DFT results

| Compound | System | Theory | Remark | Vertical PL energy, conduction band electron captured by the defect at q = -1 [eV] | Vertical photoionization energy for electron emission from charge state -2 [eV] | Classical (Franck-Condon) emission energy for radiative hole capture at charge -2 [eV] | Vertical valence-band-to-defect transition energy, initial charge -1 [eV] |
|---|---|---|---|---|---|---|---|
| zinc-blende Si₀.₅Ge₀.₅ | Co-for-Si substitution (CoSi), an ordered alloy, net spin 2 μB at charge -1 and 3 μB at charge -2 | DFT-r2SCAN | such energies were too low in their lab check | 0.12 | 0.25 | 0.52 | 0.66 |